| formula | system | method | remark | mean reaction energy (from zero up to this coverage) [eV] | mean reaction energy (from 2.0 per nm² up to this coverage) [eV] |
|---|---|---|---|---|---|
| GaN(10-10) (initially clean) + 3.0 HCl(ads) per nm² | reaction HCl(g) → HCl(surface, split or whole), 0.99 nm² cell | RPBE//r2SCAN+rVV10 | not checked against measurements | -2.54 | -2.27 |